Calculated properties

crystal	symmetry	system	theory	remark	result	experimental value
CuAu-ordered Ga0.5Al0.5As	-	interstitial Li, atomically ordered alloy	r2SCAN with HSE06 band edges + a hydrogenic model with r2SCAN's band mass	a lower state may be missing	transition level ε(+/0) measured from the VBM 1.83 eV; transition level ε(+/0) measured down from the CBM 0.02 eV	-
(OH)_Se defect in isolated 1L 1T-HfSe2	-	-	r2SCAN+rVV10	depends on the cell's size; one charge is never the lowest in HSE06 (negative U); such values missed their lab check	transition level ε(0/-) measured from the VBM 0.85 eV; transition level ε(0/-) measured down from the CBM 0.11 eV; ε(0/-1) vs. vacuum -5.05 eV	-
beta-Si3N4	P63/m	Ir on Si's site	r2SCAN with HSE06 band edges	spin-orbit coupling matters here, and is left out; less sure for a partly filled d or f shell; a charge may not be stable; the carriers may be the host's own; the host's gap may be too narrow	transition level ε(2+/+) measured from the VBM 0.11 eV; transition level ε(2+/+) measured down from the CBM 5.66 eV	-
hafnon (HfSiO4)	-	substitutional P on the Si site	G0W0@r2SCAN + r2SCAN relaxation energies	the host's gap may be too narrow; not converged with the cell's size; not checked against measurements	transition level ε(+/-) measured from the VBM 6.23 eV	-
GaAs	-	interstitial Ir, spin magnetic moments of 1 and 2 μB in charge states +2 and +1, respectively	HSE06	the spin is unsure	transition level ε(2+/+) measured from the VBM 0.16 eV; transition level ε(2+/+) measured down from the CBM 1.19 eV	-
low quartz (SiO2)	-	substitutional Os on the Si site, total magnetization (μB): 0 for q = 0, 1 for q = -1, metastable minimum for q = -1	r2SCAN	the spin is unsure; a lower electronic state was found; this method missed its lab check	transition level ε(0/-) measured from the VBM 4.33 eV; transition level ε(0/-) measured down from the CBM 2.27 eV	-
Al_Mo point defect in suspended monolayer 2H-MoS2	-	-	r2SCAN+rVV10 with spin–orbit coupling	such values missed their lab check	transition level ε(+/0) measured from the VBM -0.16 eV; transition level ε(+/0) measured down from the CBM 1.89 eV; ε(+1/0) vs. vacuum -6.28 eV; transition level ε(0/-) measured from the VBM 1.00 eV; transition level ε(0/-) measured down from the CBM 0.73 eV; ε(0/-1) vs. vacuum -5.13 eV	-
Pt adatom defect in free-standing monolayer WSe2 (2H phase)	-	-	dielectric-dependent range-separated hybrid r2SCAN	such values missed their lab check	transition level ε(0/-) measured from the VBM 2.37 eV; transition level ε(0/-) measured down from the CBM 0.21 eV; ε(0/-1) vs. vacuum -3.40 eV	-
corundum (Al2O3)	-	substitutional C on the Al site complexed with substitutional N on the O site, ground-state configuration in each charge state	HSE06	not checked against measurements	transition level ε(0/2-) measured from the VBM 5.42 eV; pressure coefficient of ε(0/-2) − E_V 31 meV/GPa; pressure dependence of the (0/-2) level depth below E_C, d(E_C − E_T)/dP 20 meV/GPa	-
3C-SiC	#216	substitutional O on the C site complexed with a C vacancy defect, ground-state configuration in each charge state	HSE06	not checked against measurements	transition level ε(2+/+) measured from the VBM 1.38 eV; pressure coefficient of ε(+2/+1) − E_V -3 meV/GPa; pressure dependence of the (+2/+1) level depth below E_C, d(E_C − E_T)/dP 1 meV/GPa	-
Ru_Pt point defect in suspended monolayer 1T-PtSe2	-	-	r2SCAN+rVV10	such values missed their lab check	transition level ε(+/0) measured from the VBM -0.08 eV; transition level ε(+/0) measured down from the CBM 1.65 eV; ε(+1/0) vs. vacuum -6.03 eV; transition level ε(0/-) measured from the VBM 0.98 eV; transition level ε(0/-) measured down from the CBM 0.60 eV; ε(0/-1) vs. vacuum -4.97 eV	-
GaP	-	substitutional Cu on the Ga site, ground-state configuration in each charge state	r2SCAN	not checked against measurements	transition level ε(0/-) measured from the VBM 0.22 eV; pressure coefficient of ε(0/-1) − E_V -2 meV/GPa; pressure dependence of the (0/-1) level depth below E_C, d(E_C − E_T)/dP -17 meV/GPa	GaP (F-43m): defect level above the valence band = 0.5 eV (for Cu, acceptor, radiative Cu level, approximate)